Calculated properties

With RPBE on rescaled r²SCAN geometries, we obtain for (100) cleavage with Sn replacing Cu atoms at the fracture plane in Cu (copper) [Fm-3m, #225] (Sn coverage 3.92 atoms nm⁻² or 1 per 4 primitive 1×1 cells, no net cell charge, cleavage through a 1.79 Å interlayer gap) (remark: the same calculation in r2SCAN missed its lab check) a segregation energy per Sn atom from the bulk to the relaxed fracture surface (negative for an embrittler) of -1.18 eV and a relative change in relaxed cleavage energy compared with the pristine crystal of -28.1 %.
Calculations on cleavage through a sheet of Sn on Fe sites in the (110) plane of Fe [Im-3m] (4.55 Sn per nm² or 1 per 4 primitive cells of the plane, neutral cell, cut between atomic planes 1.97 Å apart) with r²SCAN on rescaled PBEsol geometries (remark: the same calculation in PBEsol missed its lab check) yield a segregation energy per Sn atom from the bulk to the relaxed fracture surface (negative for an embrittler) of -2.02 eV and a relative change in relaxed cleavage energy compared with the pristine crystal of -27.5 %.